First-principles data

According to PBEsol, ScCu$_{4}$ZnAl$_{2}$ in P4/mmm has a formation energy of -0.2 eV/atom. According to vdW-DF3-opt1, KInSe$_{2}$ in P$\bar{3}$m1 has a formation energy of -0.9 eV/atom. According to SG4, CuInSb in Fmmm has a formation energy of 0.0 eV/atom. According to r²SCAN, SrCa$_{3}$Sn$_{2}$O$_{8}$ in Pm has a formation energy of -2.7 eV/atom. According to vdW-DF3-opt1, Na$_{3}$PSe$_{4}$ in Pmn2$_{1}$ (remark: doubtful: it includes the strain energy of another functional's geometry) has a formation energy of -0.7 eV/atom. At the r²SCAN+rVV10 level, Cu2Si in P-62m shows a formation energy of 0.0 eV/atom. According to PET-MAD-S 1.6+D3(BJ) (machine-learned potential), BeZn$_{3}$SeS$_{3}$ in Pmm2 has a formation energy of -1.0 eV/atom. At the MS2 level, Hf$_{2}$Ta$_{3}$Pt in R$\bar{3}$m (remark: doubtful: it includes the strain energy of another functional's geometry) shows a formation energy of -0.3 eV/atom. According to SCAN, MoCrN in P4/nmm has a formation energy of -0.3 eV/atom. According to optB88-vdW, AgZnInS$_{3}$ in Cm has a formation energy of -0.7 eV/atom. According to r²SCAN, Cr3Si-type V$_{3}$Pt has a formation energy of -0.5 eV/atom. According to r²SCAN+D3(BJ), In$_{2}$Ga$_{2}$SSe$_{3}$ in Cm has a formation energy of -0.7 eV/atom. At the LAK level, Ti$_{2}$Sn$_{2}$PtS$_{10}$ in P$\bar{3}$m1 (remark: doubtful: it includes the strain energy of another functional's geometry) shows a formation energy of -0.9 eV/atom. According to PET-OMAD-S+D3(BJ) (machine-learned potential), YAgHfS$_{4}$ in Imma has a formation energy of -1.6 eV/atom. At the RPA@r²SCAN level, YNiAs in P6$_{3}$/mmc shows a formation energy of -1.1 eV/atom. At the SevenNet-l3i5 (machine-learned potential) level, Mg$_{2}$InRu$_{3}$Ir$_{3}$Sn$_{3}$ in Imm2 shows a formation energy of -0.2 eV/atom. At the MS-B86bl level, Na$_{2}$ZnGeSeS$_{3}$ in Cm (remark: doubtful: it includes the strain energy of another functional's geometry) shows a formation energy of -0.7 eV/atom. According to PBEsol, TaRhNiCu in I$\bar{4}$m2 has a formation energy of -0.4 eV/atom. At the PBEsol level, RbInBr6 in P1 shows a formation energy of -1.0 eV/atom. At the r²SCAN+rVV10 level, ZnIn$_{4}$P$_{4}$Se in R3m shows a formation energy of -0.4 eV/atom. At the PET-OMat-S (machine-learned potential) level, K$_{3}$P in P6/mmm shows a formation energy of -0.2 eV/atom. At the MACE-MPA-0 (machine-learned potential) level, In$_{3}$Sn$_{2}$PbSb$_{3}$ in R3 shows a formation energy of 0.0 eV/atom. At the rVV10 level, Pb$_{2}$SeBr$_{2}$ in R$\bar{3}$m shows a formation energy of -0.9 eV/atom. At the HSE06 level, Ga2AlAsSb2 in P3m1 shows a formation energy of -0.3 eV/atom. According to SG4, Hf3TiBi2P2 in P3m1 has a formation energy of -0.9 eV/atom. According to LDA, trigonal BaO₆SnW in P312 (remark: doubtful: it includes the strain energy of another functional's geometry) has a formation energy of -2.6 eV/atom. According to HSE06, Rb$_{2}$BaCd$_{2}$O$_{4}$ in C2/m has a formation energy of -1.4 eV/atom. According to r²SCAN, Fr$_{2}$LuAgI$_{5}$Br in I4mm has a formation energy of -1.6 eV/atom. According to PBEsol, Hg$_{2}$Mn$_{2}$S$_{3}$Te in Pm has a formation energy of -0.2 eV/atom. At the PBEsol level, Ca$_{2}$GeSiN$_{4}$ in I$\bar{4}$ shows a formation energy of -1.1 eV/atom. According to SevenNet-0 (machine-learned potential), Ta$_{2}$VN$_{3}$ in Amm2 has a formation energy of -1.0 eV/atom. At the PBEsol level, YRuIn$_{5}$ in P4/mmm shows a formation energy of -0.3 eV/atom.